DFT results

r2SCAN+rVV10//rev-vdW-DF2 predicts that the splitting of adsorbed SiHN(C(CH₃)(NCH₃))(CH₃) into surface-bound SiH and N,N'-dimethylacetamidinate fragments on the (10-15) face of ruthenium (Me-amd: N,N'-dimethylacetamidinate) (remark: the same calculation in rev-vdW-DF2 missed its lab check; a lower path, on which other bonds change too, may exist) has a forward activation barrier from the adsorbed reactant of 1.01 eV.